Simulation summary

zirconium nitride fluoride (ZrNF) (F-43m), under uniaxial strain of +1% in the [001] direction
functional: GGA-PBEsol
lowest zone-center optical phonon frequency (negative if imaginary): 251.2 cm⁻¹
direction-averaged optical dielectric constant: 6.846